Simulation summary

Within DFT (PBEsol), layered hexagonal (held flat) GaN with Be on 18.8% of the cation sites and compensating vacancies on 6.25% of the N sites (stress-free, one quasi-random Ga39Be9N45 cell) (remark: not checked against measurements) is found to have an a of 3.280 Å and a unit-cell edge c of 4.547 Å.